DFT results

Calculations on hexagonal zirconium monocarbide [P63/mmc] (relaxed from P63/mmc) with revPBE yield a DOS near EF (about ±0.2 eV) of 0.169 states/eV per atom and a Fermi velocity averaged over the Fermi surface of 6.059 10⁵ m/s.
Calculations on monoclinic Sr2RuSnO6 [C2/m] with MACE-MPA-0 (machine-learned potential) yield a lowest zone-centre optic mode frequency (negative when imaginary) of 79.16 cm^-1.
Calculations on triclinic Pd3PtSe4S4 [P-1] ((001) in-plane biaxial strain of -1.5%) with HSE06 yield a calculated direct band gap of 1.672 eV.
Calculations on trigonal Cd2ZnTe3 [P3m1] ((0001) in-plane biaxial strain of -3.6%) with GW (G0W0@PBE) yield a calculated direct band gap of 1.113 eV.
With r2SCAN, we obtain for tetragonal ordered ZnSe0.8Te0.2 [I-4m2] a hole effective mass (harmonic mean over directions) of 0.296 m_0.
With PBEsol, we obtain for tetragonal HfNbTi2O8 [P422] a lattice parameter a of 5.002 Å and a lattice constant c of 4.838 Å.
Calculations on orthorhombic ZrGe3O8 [C222] with PBE yield a hole effective mass (harmonic mean over directions) of 2.833 m_0.
Calculations on trigonal TiSn2SSe5 [P3m1] with MS2 yield a hole effective mass (harmonic mean over directions) of 0.205 m_0.